DFT results

non-crystalline Ga-Zn oxide of metal composition Ga:Zn = 1:2, Zn atom (bonded to 4 O; 3.28 Å from the defect) at an O vacancy holding two H (charge +2; as one H on metal and a hydroxyl; the missing O was bonded to 1 Ga and 3 Zn; nearest metals Ga at 1.7 Å, Zn at 2.3 Å, Zn at 2.8 Å, Zn at 3.0 Å and Zn at 3.4 Å) by DFT-r2SCAN (remark: such values missed their lab check; a learned potential made the glass) → quadrupole coupling C_Q of ⁶⁷Zn 20.5 MHz, field-gradient asymmetry η 0.61